Calculated properties

CaCu2O2 [I41/amd], +0.8% strain applied along the [110] axis
functional: r²SCAN
energy relative to the unstrained cell: 0.115 meV/atom
uniaxial stress, positive in tension: 0.532 GPa

TaNbC2 [C2/m], +1.6% axial strain along [001] at fixed cross-section
functional: PET-OMat-S (machine-learned potential)
energy relative to the unstrained cell: 4.488 meV/atom
uniaxial stress, positive in tension: 7.794 GPa

In8Se5S3 [P3m1], shear strain of +2.25% between the [1-100] and [11-20] directions
functional: PBE+D3(BJ)
energy relative to the unstrained cell: 0.976 meV/atom
shear stress: 0.502 GPa

ScTi4TaGa8 [C2/m], -3% axial strain along [001] at fixed cross-section
functional: PET-MAD-S 1.6 (machine-learned potential)
energy relative to the unstrained cell: 9.016 meV/atom
uniaxial stress, positive in tension: -6.095 GPa

Ru5Ir [P-6m2], +2.4% strain applied along the [1-100] axis
functional: GGA-PBEsol
energy relative to the unstrained cell: 11.80 meV/atom
uniaxial stress, positive in tension: 12.10 GPa

aluminium hydride (AlH3) [Pnnm], +2% strain applied along the [100] axis
functional: vdW-DF
energy relative to the unstrained cell: 0.911 meV/atom
uniaxial stress, positive in tension: 1.429 GPa

titania (TiO2) [Fd-3m], (001) in-plane biaxial strain of +2.4%, no out-of-plane cell relaxation
functional: MACE-MPA-0 (machine-learned potential)
energy relative to the unstrained cell: 14.74 meV/atom
mean in-plane stress, positive in tension: 3.814 GPa

Hf4Al2CN [P-3m1], (0001) in-plane biaxial strain of -2.4%, no out-of-plane cell relaxation
functional: PET-OMat-S (machine-learned potential)
energy relative to the unstrained cell: 20.65 meV/atom
mean in-plane stress, positive in tension: -8.951 GPa

B2 cobalt aluminide, (110) biaxial strain, ε = +0.5%
functional: EAM (force field)
energy relative to the unstrained cell: 0.588 meV/atom
mean in-plane stress, positive in tension: 1.704 GPa

baddeleyite-type hafnium dioxide, (010) biaxial strain, ε = +1%
functional: PET-OMAD-S (machine-learned potential)
energy relative to the unstrained cell: 1.855 meV/atom
mean in-plane stress, positive in tension: 2.634 GPa

Bi5Sb3 [R3m], +1.6% strain applied along the [11-20] axis
functional: r2SCAN+D4
energy relative to the unstrained cell: 1.450 meV/atom
uniaxial stress, positive in tension: 0.910 GPa

Hf3Zr3Al6C10 [P3m1], (11-20) biaxial strain, ε = +4.5%
functional: PET-OMAD-S (machine-learned potential)
energy relative to the unstrained cell: 55.98 meV/atom
mean in-plane stress, positive in tension: 15.72 GPa

NbNO [I41md], +1% uniaxial strain along [110]
functional: GGA-PBE
energy relative to the unstrained cell: 0.720 meV/atom
uniaxial stress, positive in tension: 1.762 GPa

Al3P2As [P3m1], -1% strain applied along the [0001] axis
functional: SevenNet-l3i5+D3(BJ) (machine-learned potential)
energy relative to the unstrained cell: 0.859 meV/atom
uniaxial stress, positive in tension: -1.313 GPa

Au5Sb [R32], (0001) biaxial strain, ε = -0.8%
functional: GGA-PBEsol
remark: doubtful
energy relative to the unstrained cell: 0.789 meV/atom

Zn2HfSnO6 [R3], (0001) biaxial strain, ε = +2%
functional: GGA-PBEsol
energy relative to the unstrained cell: 9.380 meV/atom